HSE06 (partly with r2SCAN force constants) + T-matrix and Boltzmann transport predicts that Ni(i) in sapphire (Al2O3) (neutral, averaged over directions) (remark: the same calculation in r2SCAN missed its lab check) has a defect concentration giving ΔκL/κL,0 = −10% at 300 K of 1.6e+19 per cm³ and a defect concentration giving ΔκL/κL,0 = −50% at 300 K of 2.2e+20 per cm³. r2SCAN + T-matrix and Boltzmann transport predicts that Ce(In) in GaInO4Zn (R3m) (ordered model, charge +1, no free-carrier scattering, averaged over directions) (remark: this method missed its lab check on dopants that give free carriers; the defect's scattering is probably a little low; the real, disordered material conducts heat much less well) has a defect concentration giving ΔκL/κL,0 = −10% at 300 K of 1.4e+20 per cm³.